Calculated properties

Q: What does r2SCAN+rVV10 give for the (100) surface of A15 Zr3Au [Pm-3n]?
A: The surface formation energy is 2.11 J/m^2.

Task: estimate the r2SCAN result for a (11-20)-oriented Ba3In surface [#176].
Answer: surface formation energy 0.44 J/m^2

Q: What does r2SCAN give for a (102)-oriented Mg(IO3)2·H2O surface [#14]?
A: The surface formation energy is 0.37 J/m^2.

Task: estimate the r2SCAN result for the (001) surface of Mg5SeS4 [I4/mmm].
Answer: surface formation energy 0.39 J/m^2

Q: What does r2SCAN+U give for the (110) surface of Gd2TiO5 [Pnma]?
A: The surface formation energy is 1.02 J/m^2.

Task: estimate the r2SCAN result for a (110)-oriented Mn2FeSn3 surface [#65].
Answer: surface formation energy 1.06 J/m^2

Task: estimate the r2SCAN+rVV10 result for the (112) surface of Ca2ScO3 [Immm].
Answer: surface formation energy 1.05 J/m^2

Q: What does r2SCAN give for the (130) surface of Ca5Al2Bi6 [Pbam]?
A: The surface formation energy is 0.52 J/m^2.